Computed values

Fe6Co3Pd (P4/mmm, tetragonal), (001)-oriented surface, slab: large
functional: r2SCAN
DFT-r2SCAN adsorption energy of atomic hydrogen: -0.44 eV
DFT-r2SCAN adsorption energy of atomic nitrogen: -1.61 eV
E_ads(H) − E_ads(N) (r2SCAN): 1.16 eV

Pd3Pb3Bi4 (I4/m, tetragonal)
functional: r²SCAN+rVV10
density ρ: 11.46 g/cm3
energy above the convex hull of competing phases: 14 meV/atom
cohesion energy: 3.47 eV/atom
N(EF): 0.43 per eV per atom

In4AsP3 (P-43m)
functional: HSE06+D3
average volume per atom: 25.4 Å³/atom

Y11AgTa4O28 (P2, monoclinic)
functional: r²SCANh
calculated fundamental gap including spin–orbit effects: 1.44 eV
density ρ: 6.44 g/cm3
energy above the convex hull of competing phases: 42 meV/atom

NaSr15Ir8Ta8O48 (P1, triclinic), (001)-oriented surface
functional: r2SCAN
remark: may be polar
γ_surf: 1.37 J/m²

Zn6SiCl16 (I-43m, cubic)
functional: r2SCAN
formation energy: -1.40 eV/atom

Sc4Ta3C7 (R-3m, rhombohedral)
functional: r2SCAN
average volume per atom: 11.8 Å³/atom

Si3O3(PO4)2 (P-3c1, trigonal)
functional: r²SCAN+rVV10
magnetization M: 0.00 Bohr magnetons per atom

Ta2Se (P4/nmm, tetragonal)
functional: r²SCAN+rVV10
compression modulus: 87 GPa

MgCdSn2As4 (I-4, tetragonal)
functional: r2SCAN
formation energy: -0.31 eV/atom

Rh4Zn2SnGe (P4/mmm, tetragonal), (113)-oriented surface
functional: r²SCAN+rVV10
work function: 4.68 eV

Sn2Te5 (C2/m, monoclinic)
functional: r²SCAN+rVV10
formation energy: -0.09 eV/atom

SrAu2F8 (P2/c, monoclinic)
functional: HSE06
calculated VBM–CBM gap: 4.38 eV

Y8HfN8F2 (R-3m)
functional: r²SCAN+rVV10
surface energy weighted by Wulff facet area fractions: 0.64 J/m²
Wulff area ratio A_{hkl}/A_total for the dominant form: 67 %
flatness of the Wulff polyhedron: 4.95
Wulff shape elongation: 1
E_form (5 nm NP): -2.229 eV/atom

Ta28O33 (P4/mmm)
functional: r2SCAN
density ρ: 11.09 g/cm3
energy above the convex hull of competing phases: 95 meV/atom
cohesion energy: 7.46 eV/atom
N(EF): 0.22 per eV per atom

AgInOF2 (Pnma, orthorhombic)
functional: r²SCAN+rVV10
rigidity modulus: 33 GPa
modulus of elasticity in tension: 90 GPa

Fe4C13O12S4 (P-1, triclinic)
functional: G0W0 with the Bethe-Salpeter equation (from r²SCAN)
calculated optical bandgap at the G0W0/BSE level: 2.56 eV
lowest direct excitonic transition energy from G₀W₀ and the Bethe–Salpeter equation: 2.56 eV
calculated excitonic binding energy entering the optical bandgap: 1.66 eV

KNb2O4 (Pmmn, orthorhombic)
functional: PBEsol
calculated VBM–CBM gap: 0.00 eV

KCrP (P4/nmm, tetragonal), compare: mixture
functional: RPBE against the same mixture relaxed again
RPBE energy relative to the mixture of competing phases: -32 meV/atom

CaCoGa5 (P4/mmm, tetragonal)
functional: r2SCAN
density ρ: 6.22 g/cm3
energy above the convex hull of competing phases: 71 meV/atom
cohesion energy: 3.30 eV/atom
N(EF): 0.36 per eV per atom

Ni2Ir3Ga3 (P4/mmm, tetragonal)
functional: r2SCAN
formation energy: -0.23 eV/atom

Re7CN2 (P-6m2, hexagonal)
functional: r2SCAN
average volume per atom: 11.8 Å³/atom

Ti3CuAu2 (Pmma, orthorhombic)
functional: PBEsol
rigidity modulus: 59 GPa
modulus of elasticity in tension: 156 GPa

SrLa2Bi3 (P-3m1, trigonal)
functional: r²SCAN+rVV10
calculated VBM–CBM gap: 0.00 eV